* stack of MoSe2, MoSe2 and WSe2 (bottom to top) in AbA CaC BcB stacking, stacking listed bottom to top, anions in uppercase, layers strained to a common in-plane lattice constant: HSE06 on r2SCAN+rVV10 geometries (remark: not checked against measurements) contribution of layer 2 from the bottom to the conduction band minimum 100 %, contribution of layer 3 from the bottom to the conduction band minimum 0.00 %